DFT results

We ran PET-OMAD-S (machine-learned potential) on hexagonal BaAlGe (#187) (biaxially strained by +1.5% in the (0001) plane) and found that its atomic volume is 28.1 Å³/atom. When monoclinic PbSiCl6 (#5) (under uniaxial strain of +2.4% in the [100] direction) is calculated with RPBE+D3 (remark: doubtful), the electron effective mass is 2.07 mₑ. When C14 Laves phase TiFe2 (#194) (biaxially strained by -1.6% in the (0001) plane) is calculated with RPBE (remark: doubtful), the magnetization M is 0.93 Bohr magnetons per atom. We ran PET-OMat-S (machine-learned potential) on monoclinic ordered Zr0.8Ti0.2N (#12) and found that its E_f is -1.78 eV/atom. We ran LDA on orthorhombic ordered Ge0.25Si0.75 (#31) (biaxially strained by +0.75% in the (001) plane) and found that its strain energy Es is 1.190 meV/atom and its average in-plane stress (tensile positive) is 1.254 GPa. When CaPbRu2O6 (I-42m) is calculated with PBE, the E_f is -1.37 eV/atom. We ran PET-MAD-S 1.6 (machine-learned potential) on trigonal Cd3SeTe2 (#156) (under uniaxial strain of -0.5% in the [1-100] direction) and found that its atomic volume is 33.0 Å³/atom. When a freestanding sheet of aluminum antimonide (AlSb) is calculated with PBEsol, the work function φ is 4.14 eV. When tetragonal RuCoGeSi (#99) is calculated with PBEsol, the E_f is -0.37 eV/atom. We ran CHGNet 0.3.0+D3(BJ) (machine-learned potential) on orthorhombic ordered Hf0.25Zr0.75O2 (#38) and found that its atomic volume is 11.3 Å³/atom. When rhombohedral ScFeO3 (#148) is calculated with PBEsol, the magnetization M is 0.00 Bohr magnetons per atom. We ran PBEsol on ilmenite-type manganese metagermanate (#148) (under uniaxial strain of -1% in the [0001] direction) (remark: doubtful) and found that its hole conductivity effective mass (directional harmonic mean) is 2.349 mₑ. We ran MEAM (force field) on trigonal MnFe2Ni9 (#164) and found that its atomic volume is 11.3 Å³/atom. When hcp cobalt (under uniaxial strain of +2% in the [0001] direction) is calculated with PBEsol, the ⟨ε⊥⟩ is -0.399 %. We ran PBE on ZrNb3Mo2N6 (P3m1) (+1.2% biaxial strain in the (0001) plane) and found that its density of states N(E) averaged over approximately EF ± 0.4 eV is 0.402 states/eV per atom, its strain energy Es is 5.645 meV/atom and its average in-plane stress (tensile positive) is 6.809 GPa. We ran PET-MAD-S 1.6 (machine-learned potential) on trigonal ordered CuCl0.5I0.5 (#156) (remark: without LO-TO splitting) and found that its ω_max(Γ) is 237 cm-1.